{"formula": "TiTe", "sg": "Pnma", "case": "(010) surface, 11.0 Å film", "xc": "r²SCAN", "work function Φ [eV]": 4.05}
{"formula": "NiAgSe3", "case": "(010) film, about 12 Å thick (on the ordered crystal's own axes), with Te for the outermost Se", "xc": "DFT-LDA", "work function Φ [eV]": 4.97}
{"formula": "Pd2AuCu2", "case": "(001) film, about 9 Å thick ({110} on the underlying tetragonal axes), with Zn for the outermost Pd", "xc": "HSE", "work function Φ [eV]": 4.02}
{"formula": "lutetium iron germanide (LuFe4Ge2)", "case": "(100)-oriented slab, about 10 Å thick", "xc": "HSE", "remark": "doubtful", "work function Φ [eV]": 4.52}
{"formula": "(0001)-oriented indium(I) selenide surface", "sg": "P63/mmc, No. 194", "case": "16.9 Å film", "xc": "HSE", "remark": "doubtful: this k-mesh is coarse for a metal", "work function Φ [eV]": 3.43}
{"formula": "intermetallic Au5Cu", "case": "(100)-oriented slab, about 10 Å thick, with Li for the outermost Au", "xc": "WC", "work function Φ [eV]": 2.44}
{"formula": "barium rhodium germanide (BaRhGe3)", "sg": "I4mm, No. 107", "case": "(100) face, 6.8 Å film", "xc": "HSE", "work function Φ [eV]": 3.49}
{"formula": "Sc6IrCo5", "sg": "Cmmm", "case": "(010) surface, 19.7 Å film", "xc": "r²SCAN", "work function Φ [eV]": 4.03}
{"formula": "titanium germanide (Ti3Ge2)", "sg": "P4/mbm, No. 127", "case": "(100) face, 10.1 Å film", "xc": "MS0", "work function Φ [eV]": 3.86}
{"formula": "(100)-oriented Hf5CN4 surface", "sg": "C2/m, No. 12", "case": "9.2 Å film", "xc": "r2SCAN+SOC", "work function Φ [eV]": 4.00}
{"formula": "(100)-oriented orthorhombic Pt3Si surface", "case": "13.8 Å film", "xc": "r2SCAN+rVV10", "work function Φ [eV]": 5.12}
{"formula": "intermetallic CaGaAl2", "case": "(001)-oriented slab, about 11 Å thick (on the ordered crystal's own axes)", "xc": "GGA-PBEsol", "work function Φ [eV]": 3.82}
{"formula": "strontium nickel germanide (SrNi3Ge2)", "sg": "P63/mmc, No. 194", "case": "(10-10) face, 6.9 Å film", "xc": "HISS", "work function Φ [eV]": 4.16}
{"formula": "titanium niobium silicide (TiNbSi4)", "sg": "F222, No. 22", "case": "(110) face, 8.3 Å film", "xc": "rev-vdW-DF2", "work function Φ [eV]": 4.44}
{"formula": "(101)-oriented intermetallic Au2In surface", "sg": "I4/mcm, No. 140", "case": "11.4 Å film", "xc": "HSE", "work function Φ [eV]": 4.56}
{"formula": "strontium cobalt germanide (SrCo4Ge6)", "sg": "I-42m, No. 121", "case": "(001) face, 12.8 Å film", "xc": "SG4", "work function Φ [eV]": 3.93}
{"formula": "(110)-oriented intermetallic MgSc3In2 surface", "sg": "P4/mmm, No. 123", "case": "10.0 Å film", "xc": "r²SCAN", "work function Φ [eV]": 4.11}
{"formula": "rhodium indium selenide (Rh4InSe8)", "sg": "F-43m, No. 216", "case": "(001) face, 15.8 Å film", "xc": "BEEF-vdW", "work function Φ [eV]": 5.47}
{"formula": "MgScZr2", "sg": "Pmm2", "case": "(110) surface, 5.1 Å film", "xc": "r²SCAN", "work function Φ [eV]": 3.65}
{"formula": "Nb10Ge7", "sg": "P-31m", "case": "(10-10) surface, 13.4 Å film", "xc": "r²SCAN", "work function Φ [eV]": 4.63}
{"formula": "Ta", "sg": "Im-3m", "case": "(001) surface, 11.5 Å film", "xc": "SCAN+rVV10", "work function Φ [eV]": 3.89, "lab value": "work function 4.15 eV (single crystal, (001) face)"}
{"formula": "La2Ni3Si2", "sg": "C2/m", "case": "(110) surface, 10.4 Å film", "xc": "GGA-PBEsol", "work function Φ [eV]": 3.13}
{"formula": "InGa5TeSe5", "case": "neutral Va_Ga center (site 4 of 5) in a sheet, 36-atom cell", "xc": "DFT-LDA", "remark": "doubtful", "work function Φ [eV]": 5.44}
{"formula": "intermetallic BaAu2InSn", "case": "(100)-oriented slab, about 9 Å thick", "xc": "DFT-LDA", "work function Φ [eV]": 3.71}
{"formula": "(110)-oriented intermetallic Ru3Pt5 surface", "sg": "P4/mmm, No. 123", "case": "3.8 Å film", "xc": "r²SCAN", "work function Φ [eV]": 5.56}
{"formula": "PtPdTe4", "sg": "C2/m", "case": "(110) surface, 4.0 Å film", "xc": "r²SCAN", "work function Φ [eV]": 4.54}
{"formula": "(010)-oriented intermetallic CaAg3Ga3 surface", "sg": "P21/m, No. 11", "case": "8.7 Å film", "xc": "r2SCAN+D4", "work function Φ [eV]": 3.86}
{"formula": "indium selenide (In3Se)", "sg": "R-3m, No. 166", "case": "(11-20) face, 9.8 Å film", "xc": "rev-vdW-DF2", "work function Φ [eV]": 4.13}
{"formula": "(001)-oriented intermetallic SrGa2Al surface", "sg": "Pnma, No. 62", "case": "17.2 Å film", "xc": "TASK", "work function Φ [eV]": 3.18}
{"formula": "(110)-oriented intermetallic RuPtNi3Al5 surface", "sg": "P4mm, No. 99", "case": "6.3 Å film", "xc": "vdW-DF2", "work function Φ [eV]": 4.95}
{"formula": "Ti3RuZn2", "case": "(101) film, about 9 Å thick ({310} on the underlying cubic axes), with Hf for the outermost Ti", "xc": "GGA-PBEsol", "work function Φ [eV]": 3.86}
{"formula": "MgGa2Al2", "sg": "I4/mmm", "case": "(100) surface, 8.2 Å film", "xc": "HISS", "work function Φ [eV]": 4.41}